trigonal Mg2SeTe (space group P3m1)
functional: PET-OMAD-S (machine-learned potential)
polycrystalline shear modulus in the Voigt-Reuss-Hill approximation: 11.37 GPa
isotropic Young's modulus in the Voigt–Reuss–Hill (VRH) scheme: 31.08 GPa
C11: 55.52 GPa
C12: 34.04 GPa
C13: 28.26 GPa
C33: 57.97 GPa

monoclinic Zn4Au4AgMgBa2 (space group C2/m)
functional: PET-OMat-S (machine-learned potential)
V/N: 23.0 A^3/atom

β-PbO2 (space group P42/mnm), +1.5% biaxial strain in the (110) plane
functional: SG4
lowest zone-center optical phonon frequency (negative if imaginary): 47.50 1/cm

orthorhombic RuNbTa (space group Fmm2)
functional: HSE06 hybrid DFT
average DOS within approximately ±0.4 eV of the Fermi level: 0.618 states/eV per atom
alloy formation enthalpy from the I4/mmm parent compounds Ta2Ru and Nb2Ru: -3.970 meV per atom